Neutral interstitial carbon in Sc2CoNiGa10 (P4/mmm) (28-atom cell, from the pure elements) was studied in PET-MAD-S 1.6 (machine-learned potential), where its defect formation energy equals 1.7 eV.
Within HSE06, a neutral Ga-on-Al antisite in ScTiCu4GaAl (P4/mmm) (32-atom cell, from the pure elements) (remark: doubtful: it includes the strain energy of another functional's geometry) is found to have a defect formation energy of 0.1 eV.